Calculated properties

melt-quenched amorphous Al-Si-O-N (cation ratio Al:Si = 77:23, N/(N+O) = 0.2) by r2SCAN+rVV10 (remark: a learned potential made the glass) => mass density 3.035 g cm⁻³, Young's modulus 160 GPa, mean cationic coordination number ⟨CN⟩ 4.36, average bond length 1.798 Å, formation energy E$_f$ -2.73 eV atom⁻¹
melt-quenched amorphous TaLaTiO$_x$ (Ta:La:Ti = 53:38:9) by DFT (r2SCAN) (remark: a learned potential made the glass) => zero-frequency dielectric constant 20.5
melt-quenched amorphous ZnSiInAlO$_x$ (Zn:Si:In:Al = 43:30:19:8) by DFT (r2SCAN) (remark: a learned potential made the glass) => zero-frequency dielectric constant 9.89
melt-quenched amorphous GaSiZnO$_x$ (Ga:Si:Zn = 44:30:26) by DFT (r2SCAN) (remark: a learned potential made the glass) => zero-frequency dielectric constant 8.19
melt-quenched amorphous AlHfTiO$_x$ (Al:Hf:Ti = 65:19:16) by r2SCAN+rVV10 (remark: a learned potential made the glass) => mass density 4.811 g cm⁻³, Young's modulus 149 GPa, mean cationic coordination number ⟨CN⟩ 5.10, average bond length 1.907 Å, formation energy E$_f$ -3.34 eV atom⁻¹
melt-quenched amorphous Ge–Sb–Te (5 at.% Ge, 41 at.% Sb and 54 at.% Te) by r2SCAN with HSE06's shift (remark: a learned potential made the glass; this method failed a lab check: Tauc gap, between like materials) => theoretical Tauc gap 0.635 eV
melt-quenched amorphous TaBaNbO$_x$ (Ta:Ba:Nb = 59:32:9) by r2SCAN+rVV10 (remark: a learned potential made the glass) => mass density 6.607 g cm⁻³, Young's modulus 62.3 GPa, mean cationic coordination number ⟨CN⟩ 6.28, average bond length 2.289 Å, formation energy E$_f$ -3.16 eV atom⁻¹
amorphous Hf75Al25 oxynitride with 10% N by DFT (r2SCAN) (remark: a learned potential made the glass) => zero-frequency dielectric constant 17.5
melt-quenched amorphous Si:H (23 at.% H, mass density 2.268 g cm⁻³) by r2SCAN+rVV10 (remark: a learned potential made the glass) => Young's modulus 96.5 GPa, average atomic coordination 4.00, average bond length 2.328 Å, formation energy E$_f$ 0.240 eV atom⁻¹, pressure 4.0 GPa
amorphous Sn56Ga19Zn16In9 oxide by r2SCAN+rVV10 (remark: a learned potential made the glass) => mass density 6.287 g cm⁻³, Young's modulus 122 GPa, mean cationic coordination number ⟨CN⟩ 5.38, average bond length 2.037 Å, formation energy E$_f$ -1.78 eV atom⁻¹
melt-quenched amorphous Ge–Te–Se (24 at.% Ge, 26 at.% Te and 50 at.% Se) by DFT (r2SCAN) (remark: a learned potential made the glass) => zero-frequency dielectric constant 11.4
melt-quenched amorphous SiN (atomic ratio Si:N = 46:54, mass density 2.994 g cm⁻³) by DFT (r2SCAN) (remark: a learned potential made the glass) => zero-frequency dielectric constant 9.71